DFT results

HSE06 run on Ir₂LuTi₂ in I4/mmm finished: calculated band gap = 0.00 eV
PBEsol run on rutile SnO2 in P42/mnm, -2.25% biaxial strain in the (100) plane finished: calculated smallest direct gap = 1.239 eV; vs experiment: unstrained SnO2 (rutile, P42/mnm): band gap = 3.7 eV